## YNiO3 in #167
r2SCAN results
a: 5.380 angstrom
lattice parameter c: 12.45 angstrom

## HfN in #194, Se(N) center, 1 out of 24
HSE06 results
average DOS within approximately ±0.4 eV of the Fermi level: 0.210 states/eV per atom

## PtAg5 in #189, (10-10) slab, t_film = 17.0 Å
HSE06 results
remark: doubtful: it includes the strain energy of another functional's geometry
specific surface energy: 0.89 J/m^2

## TaNbC2 in #160, (11-20) slab, t_film = 4.6 Å
PBEsol results
specific surface energy: 3.65 J/m^2

## Ba5Sb4 in #14, Bi(Sb) center (7-fold site), 1 out of 16
r2SCAN+rVV10 results
remark: doubtful: it includes the strain energy of another functional's geometry
substitution energy: 0.34 eV

## HfPt7 in #12, Hf(Pt)^0 center (next to 12 Pt), 32-site supercell, μ_Pt at the Pt-rich limit
r2SCAN results
remark: doubtful
ΔEf: 1.01 eV

## MoW7N8 in #44
BEEF-vdW results
remark: doubtful: it includes the strain energy of another functional's geometry
formation enthalpy: -0.12 eV per atom

## Hf2ZrNbS8 in #6, 2D form, 1 layer thick
rev-vdW-DF2 results
remark: doubtful: it includes the strain energy of another functional's geometry
formation enthalpy: -1.49 eV per atom

## Pt3AgAu in #8
PET-OMAD-S (machine-learned potential) results
formation enthalpy: 0.01 eV per atom

## PdNiCu2 in R-3m
r2SCAN results
average DOS within approximately ±0.2 eV of the Fermi level: 0.679 states/eV per atom
mean magnitude of the group velocity on the Fermi surface: 4.353 10⁵ m/s
spin polarisation near the Fermi level: -43.18 %
maximum site-projected spin moment: 0.447 μB

## HgF2 in #225
vdW-DF results
calculated direct band gap: 1.439 eV

## Nb9AlB17 in #12, small pair separation
PBEsol results
average DOS within approximately ±0.4 eV of the Fermi level: 0.340 states/eV per atom
pair interaction energy (negative = attractive): 0.331 eV

## SrCa3Ag4 in #25, v(Ag)^0 center (next to 2 Ag, 5 Ca and 2 Sr), supercell of 32 atoms
PBEsol results
average DOS within approximately ±0.4 eV of the Fermi level: 0.581 states/eV per atom

## HfPt4S4Se6 in #8, 2D form, 1 layer thick
r2SCAN+D3(BJ) results
E_vac − E_CBM: 4.72 eV

## In2AsSb in #129, (100) slab, t_film = 11.3 Å
r2SCAN results
workfunction: 4.28 eV

## Rh4CoAl5 in #123, (110) slab, t_film = 8.3 Å
PBEsol results
workfunction: 4.94 eV